First-principles data

Formula & Space group & Method & Formation energy [eV/atom] \\
\hline
AlScP & P2$_{1}$/c, no. 14 & r2SCAN+rVV10 & -1.07 \\